Simulation summary

According to RPBE//r2SCAN+rVV10, the reaction SiHCl3(g) → SiCl3* + H* (dissociative adsorption) at two bonded surface atoms (bare Si and bare Si) on otherwise H-covered Si(110) (1.25 nm² cell) (remark: r2SCAN+rVV10 missed its lab check on barriers) has an activation barrier (from the adsorbed state) of 0.68 eV, a transition-state energy (relative to the separated reactants) of 0.97 eV, a reverse barrier of 2.27 eV and an overall barrier (largest rise from any state to a later one) of 0.97 eV.

At the HSE06-D3(BJ)//r2SCAN+rVV10 level, the etch step (*O)3Si(NH2) + HF(g) + H2O(g) → (*O)3SiF + H2O(g) + NH3(g) (HF replacing NH2, with H2O as the proton's relay) on hydroxylated (101) face of α-cristobalite (SiO2) bearing 4.9 Q³ silanols per nm² (cell area 1.63 nm²) (remark: r2SCAN+rVV10 missed its lab check on barriers) shows an activation barrier (from the adsorbed state) of 0.63 eV, a transition-state energy (relative to the separated reactants) of -0.68 eV, a reverse barrier (from the adsorbed products) of 1.11 eV and an overall barrier (largest rise from any state to a later one, desorption included) of 1.24 eV.